First-principles data

At the GGA-PBEsol level, Al3CuGe2Sc3 (P-62m) (remark: without LO-TO splitting) shows a top optical phonon of 349 cm-1.

According to GGA-PBEsol, Ge3PbSi (Imm2) (remark: without LO-TO splitting) has a top optical phonon of 417 cm-1.

According to GGA-PBEsol, HgMnS2 (P3m1) has a density of states within about 0.4 eV of the Fermi level of 0.166 states/eV per atom, a spin polarisation near the Fermi level of -46.94 % and a largest spin moment on one atom of 4.311 μB.

At the LDA level, AlGa2In2P5 (Imm2) (remark: doubtful: it includes the strain energy of another functional's geometry) shows an energy of formation of -0.36 eV/atom.

At the r²SCAN level, ZrSe (Cmcm) shows a density of states within about 0.4 eV of the Fermi level of 0.379 states/eV per atom.

At the CHGNet 0.3.0 (machine-learned potential) level, As6In7P (R3m) (under 2 GPa) shows a volume of 27.9 Å³/atom.

According to LDA, In2O5Pb2 (P4/mmm) has an energy of formation of -1.45 eV/atom.

At the PET-OMat-S (machine-learned potential) level, AgSnBi (F-43m) shows a lowest optical phonon at the zone centre (negative if imaginary) of 40.21 cm⁻¹.